formula	symmetry	case	theory	remark	result
Tl2HgSiSe4	I-42m	+3% biaxial strain in the (100) plane, other dimensions held	DFT-HSE06	-	mean distance to the nearest neighbour 2.641 Å; shortest distance from Hg to its first shell of neighbours 2.742 Å; longest distance from Hg to its first shell of neighbours 2.742 Å
SrZn2O3	Immm	-4.5% biaxial strain in the (001) plane, other dimensions held	DFT-PBEsol	-	mean distance to the nearest neighbour 2.067 Å; shortest distance from Sr to its first shell of neighbours 2.555 Å; longest distance from Sr to its first shell of neighbours 2.572 Å
ReNiPdSe6	P312	on the lattice of MnNiPdSe6	r2SCAN+rVV10	-	mean distance to the nearest neighbour 2.445 Å; mean distance from the Re site to its 6 nearest neighbours 2.474 Å
ScTiNO2	I212121	on the lattice of YTiNO2	DFT-HSE06	-	mean distance to the nearest neighbour 2.042 Å; mean distance from the Sc site to its 5 nearest neighbours 2.203 Å
RbCO3	R-3c	-3.6% biaxial strain in the (11-20) plane, other dimensions held	DFT-r2SCAN	-	mean distance to the nearest neighbour 1.574 Å; shortest distance from Rb to its first shell of neighbours 2.805 Å; longest distance from Rb to its first shell of neighbours 2.838 Å
CaLaPdAu	Amm2	on the lattice of CaLaPdCu	DFT-r2SCAN	-	mean distance to the nearest neighbour 2.957 Å; mean distance from the Au site to its 9 nearest neighbours 3.041 Å
Pt2Si	I4/mmm	+1.8% shear strain between [110] and [001]	DFT-r2SCAN	-	mean distance to the nearest neighbour 2.459 Å; shortest distance from Pt to its first shell of neighbours 2.459 Å; longest distance from Pt to its first shell of neighbours 2.983 Å
YIrCoSi2	I-4m2	on the lattice of CaIrCoSi2	DFT-r2SCAN	-	mean distance to the nearest neighbour 2.493 Å; mean distance from the Y site to its 16 nearest neighbours 3.136 Å
MgBeAsH	P3m1	on the lattice of MgBePH	DFT-r2SCAN	-	mean distance to the nearest neighbour 1.789 Å; mean distance from the As site to its 3 nearest neighbours 2.168 Å
IrNi5	Cmmm	-2.25% biaxial strain in the (010) plane, other dimensions held	DFT-r2SCAN	-	mean distance to the nearest neighbour 2.443 Å; shortest distance from Ni to its first shell of neighbours 2.427 Å; longest distance from Ni to its first shell of neighbours 2.524 Å
MgZn2O3	I4/mmm	+1.6% biaxial strain in the (001) plane, other dimensions held	DFT-r2SCAN	-	mean distance to the nearest neighbour 2.120 Å; shortest distance from Zn to its first shell of neighbours 2.131 Å; longest distance from Zn to its first shell of neighbours 2.161 Å
Zr3TaC	Pm-3m	on the lattice of Ti3TaC	DFT-r2SCAN	-	mean distance to the nearest neighbour 2.282 Å; mean distance from the Zr site to its 2 nearest neighbours 2.108 Å
Ba6NaCd2In3	Immm	+2% biaxial strain in the (010) plane, other dimensions held	DFT-r2SCAN	-	mean distance to the nearest neighbour 3.714 Å; shortest distance from Na to its first shell of neighbours 3.836 Å; longest distance from Na to its first shell of neighbours 4.304 Å
MoNi2Al	P4/mmm	+1.5% shear strain between [110] and [001]	DFT-r2SCAN	-	mean distance to the nearest neighbour 2.487 Å; shortest distance from Ni to its first shell of neighbours 2.438 Å; longest distance from Ni to its first shell of neighbours 2.675 Å
MgZn5S5Se	P3m1	on the lattice of CdZn5S5Se	DFT-r2SCAN	-	mean distance to the nearest neighbour 2.367 Å; mean distance from the Mg site to its 4 nearest neighbours 2.431 Å
Cd3Sn2Se4Te	R3m	on the lattice of Pb3Sn2Se4Te	DFT-r2SCAN	-	mean distance to the nearest neighbour 2.817 Å; mean distance from the Cd site to its 6 nearest neighbours 3.102 Å
BaAu2P2	P21/m	-	DFT-PBEsol	-	mean distance to the nearest neighbour 2.703 Å; lattice constant a 4.515 Å; lattice constant b 4.561 Å; lattice constant c 9.951 Å; β of the conventional cell 90.04 °; mean distance from the P site to its first shell of neighbours 2.572 Å
ordered ZnS0.5Te0.5	R3m	+1.8% shear strain between [0001] and [1-100]	DFT-HSE06	-	mean distance to the nearest neighbour 2.447 Å; shortest distance from S to its first shell of neighbours 2.338 Å; longest distance from S to its first shell of neighbours 2.461 Å
Al2S2Te	I41md	on the lattice of Ga2S2Te	DFT-r2SCAN	doubtful: two programs disagree under PBEsol	mean distance to the nearest neighbour 2.339 Å
ordered Sr0.5Ca0.5S	P4/mmm	+3% biaxial strain in the (001) plane, other dimensions held	DFT-r2SCAN	-	mean distance to the nearest neighbour 2.944 Å; shortest distance from Sr to its first shell of neighbours 2.944 Å; longest distance from Sr to its first shell of neighbours 3.034 Å
KCa2InBr6	R3	on the lattice of KSr2InBr6	DFT-r2SCAN	-	mean distance to the nearest neighbour 3.030 Å; mean distance from the Ca site to its 6 nearest neighbours 2.967 Å
Hf2GeTiO8	Cmm2	on the lattice of Hf2ZrTiO8	DFT-r2SCAN	-	mean distance to the nearest neighbour 1.984 Å; mean distance from the Ge site to its 6 nearest neighbours 1.974 Å
Pd5Pb7	I4mm	on the lattice of Pd5Sn7	DFT-r2SCAN	-	mean distance to the nearest neighbour 2.706 Å; mean distance from the Pb site to its first shell of neighbours 2.928 Å
Hf2SnSSe5	Cm	+3% uniaxial strain along [010], other dimensions held	r2SCAN+D3(BJ)	-	mean distance to the nearest neighbour 2.630 Å; shortest distance from Hf to its first shell of neighbours 2.538 Å; longest distance from Hf to its first shell of neighbours 2.740 Å
Rb2SeCl4IBr	I4mm	+2.25% shear strain between [100] and [001]	DFT-r2SCAN	doubtful: two programs disagree under PBEsol	mean distance to the nearest neighbour 2.748 Å
Mg2OS	Pmmn	+1.6% biaxial strain in the (001) plane, other dimensions held	DFT-r2SCAN	-	mean distance to the nearest neighbour 2.162 Å; shortest distance from S to its first shell of neighbours 2.543 Å; longest distance from S to its first shell of neighbours 2.835 Å
Pb3ZnSe3Te	R3m	on the lattice of Pb3CdSe3Te	DFT-HSE06	-	mean distance to the nearest neighbour 2.912 Å; mean distance from the Zn site to its 6 nearest neighbours 2.880 Å
Mo3In	P4/mmm	on the lattice of Ta3In	DFT-r2SCAN	-	mean distance to the nearest neighbour 2.757 Å; mean distance from the Mo site to its first shell of neighbours 2.934 Å
Ca2Nb2O7	Cmc21	on the lattice of Sr2Nb2O7	DFT-HSE06	-	mean distance to the nearest neighbour 1.992 Å; mean distance from the Ca site to its first shell of neighbours 2.716 Å
TaRuNiCu	Pmmm	on the lattice of TaRuPtCu	DFT-r2SCAN	-	mean distance to the nearest neighbour 2.634 Å; mean distance from the Ni site to its 12 nearest neighbours 2.737 Å
MgCN2	R-3m	+3% uniaxial strain along [0001], other dimensions held	DFT-r2SCAN	-	mean distance to the nearest neighbour 1.480 Å; shortest distance from N to its first shell of neighbours 1.231 Å; longest distance from N to its first shell of neighbours 1.231 Å
In2Si	I4/mcm	on the lattice of In2Al	DFT-r2SCAN	-	mean distance to the nearest neighbour 2.927 Å; mean distance from the Si site to its 2 nearest neighbours 2.688 Å